Rb2KYF6 [P21/c], neutral Y vacancy, 40-atom cell | DFT (PBEsol) | theoretical width of the largest electronic gap close to EF 4.906 eV | theoretical energy gap between occupied and unoccupied states 0.177 eV